Calculations on the gas-phase dissociation 4-NCC6H4NH2⁺ → C7H5N2⁺ (SMILES N#Cc1ccc([NH])cc1) + H (parent molecule: 4-aminobenzonitrile) with ωB97M-V//ωB97X-D3(BJ) (remark: not checked against measurements) yield a fragmentation energy at 0 K of 4.40 eV.
With ωB97M-V//ωB97X-D3(BJ), we obtain for the gas-phase dissociation Si(CH2SiMe3)Cl3⁻ → Si(CH2SiMe3)Cl2 + Cl⁻ (remark: not checked against measurements) a fragmentation energy at 0 K of 1.56 eV.